Calculated properties

crystal; space group; case; theory; remark; result
(101)-oriented LaMn2Si2 surface; No. 139; film thickness 11.1 Å; r2SCAN; -; calculated bandgap energy 0.00 eV
(11-20)-oriented CdHgSSe surface; No. 156; film thickness 8.4 Å; LDA; -; calculated bandgap energy 1.15 eV
LaBi2Pb; P4/mmm; -; LDA; -; "near-Fermi-level density of states (DOS, window half-width ≈ 0.4 eV) 0.567 states/eV per atom; Voigt–Reuss–Hill shear modulus 15.76 GPa; Young's modulus (Voigt–Reuss–Hill average) 43.44 GPa; highest Gamma-point phonon wavenumber of the calculated cell 110.9 cm-1; isotropic Poisson ratio (VRH) 0.378; isotropic aggregate VP 2.735 km s⁻¹"
alpha-quartz silica; No. 152; neutral vacant O site, oxygen-rich, 27 atoms/cell; PBE+D4; doubtful: it includes the strain energy of another functional's geometry; E_f 5.30 eV
Ga2AsSb; No. 160; neutral vacant Sb site (site 1 of 2), calculated in a cell of 32 atoms; PBE; -; near-Fermi-level density of states (DOS, window half-width ≈ 0.4 eV) 0.131 states/eV per atom
(101)-oriented SrCu2As2 surface; No. 139; film thickness 11.6 Å; PBEsol; -; workfunction 4.67 eV
titanium trialuminide (TiAl3); No. 12; neutral vacant Ti site, calculated in a cell of 24 atoms; PBE; -; near-Fermi-level density of states (DOS, window half-width ≈ 0.4 eV) 0.631 states/eV per atom
(100)-oriented NbGeSb surface; No. 129; film thickness 9.2 Å; PBE; -; workfunction 4.36 eV
(100)-oriented TaW surface; No. 65; film thickness 8.0 Å; PBEsol; -; surface energy σ 3.69 J/m^2
(010)-oriented orthorhombic nickel germanide surface; No. 62; film thickness 7.0 Å; PBEsol; -; workfunction 4.62 eV
AlB2-type CrB2; P6/mmm; (11-20) surface, 4.4 Å film; LDA; -; "near-Fermi-level density of states (DOS, window half-width ≈ 0.2 eV) 0.570 states/eV per atom; near-EF spin polarization 16.23 %; largest single-site spin moment (m_max) 0.356 μ_B"
Sb2OTe2; No. 12; nanosheet, 1-layer slab; PBE+D3; -; cleavage energy 0.40 J/m^2